Calculations on tetragonal TaAu2Cu (No. 123) with RPA@r²SCAN yield a formation energy from the elements of -0.05 eV/atom.